DFT results

crystal  case  functional  remark  excess stress per face along the cell's 5.06 Å edge (positive if tensile) [N/m]  excess stress per face perpendicular to the cell's 5.06 Å edge (positive if tensile) [N/m]  magnitude of the shear excess stress per face along the cell's 5.06 Å edge [N/m]
a free-standing (001) film of 5 cation layers cut from polar orthorhombic (Pca21) ZrO2  polar axis c, bare, faces named by its polarization as cut  r²SCAN+rVV10  not checked against measurements; the film left that phase as it relaxed, and what it became depends on the search  0.79  5.48  0.60